{"compound": "NbW2Mo2", "space_group": "Cm", "method": "DFT-PBE", "density of states within about 0.2 eV of the Fermi energy [states/eV per atom]": 0.467}
{"compound": "HfNbN2", "space_group": "P-6m2", "system": "+2% axial strain in the [11-20] direction", "method": "DFT-PBE", "density of states within about 0.2 eV of the Fermi energy [states/eV per atom]": 0.372, "average vF [10⁵ m/s]": 4.444, "strain energy per atom [meV/atom]": 5.743, "uniaxial tensile stress (negative in compression) [GPa]": 8.426}
{"compound": "CoNiGeSi", "space_group": "Pmmm", "system": "at p = 3 GPa", "method": "DFT (LDA)", "density of states within about 0.2 eV of the Fermi energy [states/eV per atom]": 0.567, "average vF [10⁵ m/s]": 4.694}
{"compound": "RbLaTiNbO6", "space_group": "F-43m", "method": "DFT-r2SCAN", "density of states within about 0.2 eV of the Fermi energy [states/eV per atom]": 0.215}